Computed values

Cu3Al4 in R-3m, (11-20) surface, 5.6 Å slab by HSE06 => work function 4.2 eV
Nb2Mo3 in P4/mmm, (110) surface, 6.7 Å slab by r²SCAN+SOC => work function 4.6 eV
Mg4Sc5Ni in P4/mmm, (110) surface, 9.0 Å film by PBEsol => work function 3.5 eV
Fe2Pd8Sb in C2/m, (001) surface, 11.8 Å film by HSE06 => work function 4.4 eV
Pt3Te2 in R32, (10-11) surface, 14.1 Å slab by HSE06 => work function 4.6 eV
Ir4Rh in I4/m, (110) surface, 12.8 Å slab by r²SCAN+SOC => work function 5.1 eV
Y2Pt4InAl, (10-10) film, about 8 Å thick, with Ag for the outermost Pt by HSE06 => work function 3.5 eV
IrSn4 in Ccce, (010) surface, 11.5 Å slab by vdW-DF-cx => work function 4.3 eV
Sr2MgSn in Fm-3m, (110) surface, 14.2 Å slab by rev-vdW-DF2 => work function 3.2 eV
Sc3GeS2, (001) film, about 11 Å thick ({110} on the underlying cubic axes), with Y for the outermost Sc by PBEsol => work function 2.4 eV
BaPt2Zn2 in I4/mmm, (100) surface, 6.5 Å film by HSE06 (remark: doubtful) => work function 3.5 eV
TiV2WN2 in Imm2, (100) surface, 3.9 Å film by SCAN+rVV10 => work function 3.5 eV
Y6FeSn2 in P-62m, (10-10) surface, 20.9 Å film by vdW-DF2 => work function 2.8 eV
TaRh2Zn in I4/mmm, (100) surface, 10.2 Å slab by BLYP => work function 4.3 eV
MoNi2Zn in P4/mmm, (110) surface, 5.6 Å slab by r2SCAN => work function 4.6 eV
NbVMn2, (110)-oriented slab, approximately 10 Å thick, with Co on the outermost Mn sites by PBEsol => work function 4.3 eV
Nb2IrCo3 in P63/mmc, (10-10) surface, 12.3 Å film by r2SCAN => work function 4.2 eV
Sc5GeTe4 in I4/m, (100) surface, 9.1 Å slab by HSE06 => work function 3.2 eV
MgNb2Ir3 in P4/mmm, (101) surface, 11.3 Å film by rVV10 => work function 4.5 eV
YFe4Sn6, (001)-oriented slab, approximately 9 Å thick, indexed in the ordered unit cell, with Pb on the outermost Sn sites by AM05 => work function 3.8 eV
Ti3Sn2N5 in C2/m, (100) surface, 10.0 Å slab by PBEsol => work function 3.8 eV
Sc5Bi4Se in I4/mmm, (100) surface, 8.3 Å slab by r2SCAN => work function 3.8 eV
Mg3Ir2PtIn3 in P-62m, (10-10) surface, 19.7 Å film by r²SCAN+SOC => work function 4.1 eV
ScNiSn in F-43m, (110) surface, 4.3 Å slab by LDA => work function 3.8 eV